According to PBE0-D3(BJ)//ωB97X-D3(BJ), Cl⁻ formation from gas-phase ClO by electron attachment with loss of atomic O (remark: not checked against measurements) has a thermochemical threshold energy at 0 K of -0.70 eV. At the B2GP-PLYP-D3(BJ)//ωB97X-D3(BJ) level, the gas-phase ion-pair formation e⁻ + SiF(NH2)3 → Si(NH2)3⁺ + F⁻ + e⁻ (remark: not checked against measurements) shows a thermochemical threshold energy at 0 K of 8.94 eV.